Simulation summary

## Co substituting for Al at the coincidence interface of RuAl(110) with Si-terminated 3C-SiC(111), solute on an Al site 1.4 Å from the interface, one per 1.64 nm², 13:20 cell match, 16.1° rotation, SiC strain 0.8% and -1.3%
r²SCAN results
remark: not checked against measurements; an idealized interface, with no sites tried inside the SiC
ΔE_seg from a substitutional site in bulk RuAl (negative = attractive): -0.56 eV

## amorphous In-Zn-O with In:Zn = 1:3, Zn atom (bonded to 4 O and 1 H; to 5 O without the defect; 2.16 Å from the defect) at an O vacancy holding two H (charge +2; as one H on metal and a hydroxyl; the missing O was bonded to 1 In and 3 Zn; nearest metals In at 1.9 Å, Zn at 2.2 Å, Zn at 2.2 Å, Zn at 2.3 Å and In at 3.3 Å)
r²SCAN results
remark: such values missed their lab check; a learned potential made the glass
⁶⁷Zn NMR quadrupolar coupling parameter C_Q: -17.5 MHz
asymmetry parameter of the nuclear quadrupole interaction: 0.73

## InGaZnO4 quenched into the amorphous state at 3 K ps⁻¹, O atom (bonded to 2 Ga and 2 Zn; to 1 Ga and 2 Zn without the defect; 2.81 Å from the defect) at an O vacancy holding two H (charge +2; as one H on metal and a hydroxyl; the missing O was bonded to 2 In and 2 Zn; nearest metals In at 2.1 Å, In at 2.1 Å, Zn at 2.2 Å, Zn at 2.5 Å and Ga at 3.4 Å)
LAK on r2SCAN geometries results
remark: such values missed their lab check; a learned potential made the glass
¹⁷O NMR quadrupolar coupling parameter C_Q: 1.66 MHz

## TiI* to Ti* + I* step over Al-terminated Al3Ti(110) pre-covered by C at 10.7 per nm², slab area 1.4 × 10⁻¹⁴ cm² per cell
harmonic transition-state theory on r2SCAN+rVV10//rev-vdW-DF2 results
remark: the same calculation in rev-vdW-DF2 missed its lab check on clean surfaces' barriers; the surface itself rearranges; the layer has a lower arrangement that the search missed; may include a further rebuilding of the surface
log10 of the forward rate constant in s⁻¹ at 200 °C: 9.3
log10 of the forward rate constant in s⁻¹ at 300 °C: 9.8
log10 of the forward rate constant in s⁻¹ at 400 °C: 10.2

## amorphous In-Zn oxide (In:Zn = 1:1), O atom (bonded to 2 In and 2 Zn; 2.86 Å from the defect) at interstitial H (charge -1; as H on metal; nearest metals In at 1.8 Å, Zn at 2.6 Å, In at 3.1 Å, Zn at 3.1 Å and Zn at 3.1 Å)
LAK on r2SCAN geometries results
remark: such values missed their lab check; a learned potential made the glass; usually not the lowest form at this charge
¹⁷O NMR quadrupolar coupling parameter C_Q: -2.65 MHz

## TiAl (P4/mmm), free-standing 2.95 nm thick (110) film, indices of the four-atom cell, 21 atomic layers, both faces Al-terminated, 300 K, current along [001]
PBEsol on rescaled r2SCAN geometries results
remark: not checked against measurements; functionals differ widely on its moments
G_ball/W: 24.1 G₀/nm
ballistic conductance normalised to cross-sectional area: 0.636 ×10¹⁵ S/m²
bulk-normalized ballistic conductance per area: 0.858
electrical conductivity normalized to the bulk value for the same constant relaxation time: 0.718

## reaction Co(CH3CH(CH3)NCHCNCH(CH3)CH3)* → Co* + CH3CH(CH3)NCHCNCH(CH3)CH3* on Co/Si-terminated CoSi(100) precovered with 12.8 Si per nm², slab area 1.56 × 10⁻¹⁴ cm² per cell
harmonic transition-state theory on optB88-vdW//rev-vdW-DF2 results
remark: the same calculation in rev-vdW-DF2 missed its lab check on clean surfaces' barriers; the surface itself rearranges; the layer rearranges into a higher form than its reference, and a lower one may exist; the path may rise further; only an estimate, as no saddle converged
log10 of the reverse rate constant in s⁻¹ at 300 °C, per site at unit coverages: 1.2

## (010)-oriented monoclinic ZrO2 between two (001)-oriented TiN electrodes with O added at an areal density of 5.5 nm⁻², Zr atom (bonded to 6 O at 2.02 to 2.27 Å and 1 Cl at 2.57 Å; bonded to the added Cl; 3.5 Å into the monoclinic ZrO2(010) from the electrode's outer plane) at interstitial Cl (2.3 Å into the monoclinic ZrO2(010) from the electrode's outer plane) in a stack
LAK ΔSCF on r2SCAN geometries results
remark: atoms' shifts narrowly missed their lab check; one small model of the interface; a final state screened by an electron from the metal, up to 1 eV under the poorly screened one; the oxide's binding energies are probably too high
Zr 3d binding-energy shift from gaseous ZrF4 (Fermi-level reference for the solid, vacuum-level reference for the gas): -9.32 eV

## surface-bound SiH3Br on (210)-oriented HfSi (silicon termination, axial lengths b < c < a)
r2SCAN+rVV10//rev-vdW-DF2 results
remark: the same calculation in rev-vdW-DF2 missed its lab check; some starts fell apart, so it may be short-lived
binding energy to the surface (negative if bound): -1.85 eV
formation energy E_f with respect to gaseous SiH4, HBr and H2: -2.62 eV

## CO* on Al-terminated NiAl(100)
optB88-vdW//rev-vdW-DF2 results
remark: the same calculation in rev-vdW-DF2 missed its lab check
binding energy to the surface (negative if bound): -1.85 eV
formation energy E_f with respect to gaseous CH4, H2O and H2: 0.78 eV

## 3C-gallium phosphide, (O(P) + Cd(Ga)) complex, charge -1, spin 1/2, about C3v symmetry, nucleus: Ga with 4 P at 2.36 to 2.37 Å, 3.99 Å from the atom with the most spin, mean of 3 alike
PBEsol on HSE06 geometries results
remark: this charge is never the stable one; probably depends on the cell's size
Voronoi atomic spin population ρ: 0.007 electrons

## the reactant complex of the gas-phase oxidative addition CuCp + CH3OH → CuH(CH3O)Cp, singlet
PBE0-D3(BJ)//ωB97X-D3(BJ) results
remark: not checked against measurements
H_rel (298 K, separated reactants as zero): -86.4 kJ mol⁻¹